Computed values

CCSD(T)//ωB97X-D3(BJ) predicts that gaseous FeI (name: iron monoiodide) (remark: not checked against measurements; a ground state's spin is unsure; probably a little low, as the bonds to iodine come out too short) has an EA (vertical) of 1.71 eV. r²SCAN-D4/SMD//B3LYP-D4 gives the aqueous cleavage of the Si-C bond of Si(OH)3-CH2OH (a cluster model of a low-k film, as made or after a plasma) by acid hydrolysis with H3O⁺ (3 extra explicit H2O, [etchant] = 1 M, dissociative mechanism) (remark: this method missed its lab check; the change with temperature is unreliable; probably too high, as the hydronium must stay beside the bond) a log10 of the per-bond transition state theory rate in s⁻¹ at 80 °C in 1 M etchant of -13.5 and a log10 of the per-bond transition state theory rate in s⁻¹ at 160 °C in 1 M etchant of -10.5.